{"formula": "CsAuH3", "sg": "I4/mmm", "xc": "optPBE-vdW", "energy of formation [eV per atom]": -0.23}
{"formula": "Na3AgTe", "sg": "P63/m", "xc": "rev-vdW-DF2", "remark": "doubtful: it includes the strain energy of another functional's geometry", "energy of formation [eV per atom]": -0.46}
{"formula": "SrBi2Sc2O7", "sg": "R32", "xc": "MS-PBEl", "energy of formation [eV per atom]": -2.27}
{"formula": "SrMg2PtCd", "sg": "I4mm", "xc": "PBEsol", "energy of formation [eV per atom]": -0.47}
{"formula": "CaAl2Si2O8", "sg": "P-3", "xc": "RPA@r²SCAN", "energy of formation [eV per atom]": -3.30, "expt.": "CaAl2Si2O8 (anorthite, P-1): formation enthalpy -4234 kJ/mol (298.15 K)"}
{"formula": "Cs3BrI2", "sg": "P-3m1", "xc": "PBEsol", "energy of formation [eV per atom]": -1.76}
{"formula": "SrIrNi", "sg": "Imma", "xc": "LDA", "remark": "doubtful: it includes the strain energy of another functional's geometry", "energy of formation [eV per atom]": -0.19}
{"formula": "MgSc3C", "sg": "Pm-3m", "xc": "PBEsol", "energy of formation [eV per atom]": -0.33}
{"formula": "Hf2V3Mn", "sg": "R-3m", "xc": "AM05", "energy of formation [eV per atom]": -0.15}
{"formula": "NbMoSi4C6", "sg": "Pmm2", "xc": "MS1", "energy of formation [eV per atom]": 0.09}
{"formula": "ZnGeSe3", "sg": "R-3", "xc": "BLYP", "remark": "doubtful: it includes the strain energy of another functional's geometry", "energy of formation [eV per atom]": -0.19}
{"formula": "KLiMgTe2", "sg": "I-4m2", "xc": "r2SCAN", "energy of formation [eV per atom]": -1.22}